Formula	Space group	Method	Result
Cu7Sc2	R-3m	r2SCAN	shear modulus 49.6 GPa; Young's modulus 132 GPa; Poisson ratio 0.33; density 7.05 g/cm³; hydrostatic bulk modulus 128 GPa; universal anisotropy index 0.11
Hf2Se3	C2/c	r2SCAN	states at the Fermi level per eV per atom of its element (Hf 5d) 0.79; states at the Fermi level per eV per atom of its element (Se 4p) 0.12
GeOSe	I212121	r2SCAN	electrons per atom (filled shells, Se 4p) 4.3; band centre from the valence band top (filled shells, Se 4p) -2.19 eV
RbBa2OsO6	P21/c	r2SCAN	net moment 0.10 μB/atom